With HSE06, we obtain for Be on Al's site next to Zn on Al's site in wurtzite AlN (P63mc) (in its lowest form at each charge) (remark: the spin is unsure; not checked against measurements) a change in formation energy at a hydrostatic volume change of -1.5% (charge 0) of 38 meV, a change in formation energy at a hydrostatic volume change of +1.5% (charge 0) of -47 meV, a change in formation energy at -2% biaxial strain in the (001) plane (charge 0) of 104 meV, a change in formation energy at +2% biaxial strain in the (001) plane (charge 0) of -122 meV, a change in formation energy at -1% strain under uniaxial stress along [100] in the most favourable orientation (charge 0) of 16 meV and a change in formation energy at +1% strain under uniaxial stress along [100] in the most favourable orientation (charge 0) of -23 meV. Calculations on an O vacancy with added S near the interface of amorphous HfO2 on amorphous SiO2 (1.2 Å into the amorphous HfO2 from interface 1) with r2SCAN (remark: one site in one model; a nearby site is lower; a lower state of another sort isn't counted; a lower structure may be missing; includes a wider rearrangement of the stack; not checked against measurements) yield a passivation reaction energy (negative if exothermic) exchanging atoms with orthorhombic S8 (Fermi level at mid-gap of amorphous HfO2) of -1.65 eV and a passivation reaction energy (negative if exothermic) from H2S, releasing H2 (Fermi level at mid-gap of amorphous HfO2) of -1.37 eV. Calculations on a nearest-neighbor N_O–Sr_La pair in A-La₂O₃ (charge +3, spin 1/2, on the O site with 4 La at a mean 2.39 Å, about C1 symmetry, nucleus: O with 6 La at 2.60 to 2.80 Å, 3.23 Å from the atom with the most spin) with r2SCAN on HSE06 geometries (remark: in a test radical the isotropic part was over 25% off the all-electron value) yield an isotropic ¹⁷O hyperfine coupling a of -2.27 MHz and an axial ¹⁷O hyperfine coupling b (A∥ = a + 2b) of -1.85 MHz. With optB86b-vdW on r2SCAN geometries, we obtain for dissolved Rh in NiSi (Pnma) (rich limits from the elemental reference phases or the onset of spontaneous vacancy formation, neglecting secondary compound phases) (remark: not checked against measurements) an equilibrium activation energy of diffusion as an interstitial, from its most stable site (Ni-rich) of 3.37 eV and an equilibrium activation energy of diffusion as an interstitial, from its most stable site (Si-rich) of 4.35 eV.